Computed values

With PBEsol on r2SCAN+rVV10 geometries, we obtain for a freestanding (100)-oriented ZrO₂ thin film 6 cation layers thick, cut from the ferroelectric orthorhombic Pca2_1 phase (c is the polar axis, 1×2 cell, bare, 1 Al substituting Zr plus 1 F substituting O per 51 Å² cell, in the outermost cation layer) (remark: the same calculation in r2SCAN+rVV10 missed its lab check; the doped film is only metastable; the doped film is only metastable with the dopants in the middle) an Al segregation energy with respect to the middle of the slab (negative values favor segregation) of -1.408 eV per Al.